HSE06 gives Cu2 Ge1 Si1 Y1 (space group I4mm) a bulk modulus B0 of 110 GPa.
r²SCAN+rVV10 gives Ge1 I2 (space group R3̄m) a heat of formation of -0.6 eV/atom. In the lab, Ge1 I2 (P-3m1) shows a formation enthalpy of -92 kJ/mol (298 K).
MACE-MPA-0 (machine-learned potential) predicts that Nb2CrMn (space group Fm-3m) has a heat of formation of -0.1 eV/atom.
PBEsol gives HgAs2 (space group P-3m1) a bulk modulus B0 of 40 GPa.
MACE-MPA-0 (machine-learned potential) predicts that Cl4 Cs1 F2 K1 Mn1 (space group I4̄m2) has an average volume per atom of 28 Å3/atom.
SOGGA predicts that FePt2Hg (space group P4/mmm) has a lowest Γ-point phonon frequency excluding acoustic modes (imaginary reported as negative) of 66.29 cm^-1.
HISS predicts that Bi1 Sb1 Sn1 Sr2 (space group P2₁/m) has a computed minimum direct band gap of 0.515 eV.
r²SCAN predicts that As1 Au2 Cu1 S4 (space group I4̄2m) has an average volume per atom of 21 Å3/atom.
r²SCAN predicts that BaRh (space group P63/mmc) has a lowest Γ-point phonon frequency excluding acoustic modes (imaginary reported as negative) of 27.40 cm^-1.
optB88-vdW gives Al1 Ga1 N2 (space group R3m) ((0001) biaxial strain, ε = +1.2%) an average volume per atom of 11 Å3/atom.
AM05 gives Al5 Sb3 Te3 (space group Pmm2) a hole conductivity effective mass (directional harmonic mean) of 0.680 m_e.
WC predicts that TaNbAl4 (space group F-43m) (on the lattice of ZrNbAl4) has an average DOS within approximately ±0.2 eV of the Fermi level of 0.708 states/eV per atom.
r²SCAN gives Li1 Na1 Se2 Sr1 (space group P3m1) an ε∞ (isotropic average) of 4.153, a mean long-wavelength refractive index of 2.038 and an optical anisotropy Δn (ne − no) of -0.013.
r²SCAN+D3(BJ) gives S4 Se6 Sn4 Ti1 (space group P3m1) ((0001) biaxial strain, ε = +0.75%) an average volume per atom of 24 Å3/atom.
optB88-vdW gives LaSe2 (space group Immm) a computed minimum direct band gap of 0.983 eV.
PBEsol gives Ge1 Mg4 O8 Si1 (space group P3m1) an average volume per atom of 11 Å3/atom.